At the ωB97M-V/C-PCM//B3LYP-D4 level, Ge-Si bond oxidation in an aqueous medium with ClO⁻ as the oxidant (SiGe represented by a Ge(SiH3)2(OH)-SiH3 cluster) (3 further explicit waters, etchant at 1 mol/L, multistep oxidation) (remark: this method missed its lab check) shows a reactant-complex free energy at 25 °C, referenced to the free reactants of 20.9 kJ mol⁻¹, a free energy of the Si–O bond-forming transition state TS1 relative to the isolated reactants at 25 °C of 33.0 kJ mol⁻¹, a ΔG(INT) vs. separated reactants (bond intact, 25 °C) of 22.9 kJ mol⁻¹, a Gibbs energy of the second transition state relative to the separated reactants (Ge-O forms, Ge-Si breaks and O-Cl breaks, 25 °C) of 31.9 kJ/mol and a ΔG_PC relative to isolated reactants (T = 25 °C) of -409.6 kJ mol⁻¹.
At the ωB97M-V/SMD//B3LYP-D4 level, the aqueous cleavage of the Si-O bond of Si(OSi(OH)3)F2-OSi(OH)3 (a cluster model of SiO2) by water (helped by H3PO4) (3 further explicit waters, etchant at 1 mol/L, associative path) (remark: this method missed its lab check) shows a reactant-complex free energy at 25 °C, referenced to the free reactants of 1.2 kJ mol⁻¹, a free energy of the Si–O bond-forming transition state TS1 relative to the isolated reactants at 25 °C of 39.8 kJ mol⁻¹, a Gibbs free energy of the first intermediate (adduct) relative to the separated reactants at 25 °C of 35.8 kJ mol⁻¹, a Gibbs energy ΔG of transition state 2 (transfer of hydrogen) relative to the infinitely separated reactants at 25 °C of 52.5 kJ mol⁻¹, a G_rel of intermediate 2 (adduct, 25 °C, reference: reactants at infinite separation) of 38.9 kJ mol⁻¹ and a free energy of adduct intermediate IM3 with respect to the isolated reactants at 25 °C of 37.8 kJ mol⁻¹.